DFT results

1. Ru (space group P63/mmc), interstitial O paired with W substituting for Ru, supercell with 96 lattice sites: PBEsol on rescaled r2SCAN geometries (remark: not checked against measurements; the interaction reaches far, so further shells and periodic images may matter) binding energy of the lowest-energy configuration found (positive = attractive) 0.359 eV
2. Mo (space group Im-3m), F–F complex, with each F sitting off-centre in its own Mo vacancy,, 108-site supercell, 2.20 Å apart on lattice sites 2.73 Å apart, no shared host neighbours, each F beside 3 Mo: RPBE on rescaled r2SCAN geometries (remark: the same calculation in r2SCAN missed its lab check on indium's pairs in Cu and Ag; may include binding to the vacancy beside F; the interaction reaches far, so further shells and periodic images may matter) binding energy (positive for attraction) 1.434 eV
3. Cu (space group Fm-3m), interstitial B paired with Ag substituting for Cu, separated by 2.93 Å, 3 host atoms adjacent to both, 6 Cu around B, 108-site supercell: r2SCAN (remark: not checked against measurements; the lone B has another site of nearly the same energy) binding energy (positive for attraction) 0.106 eV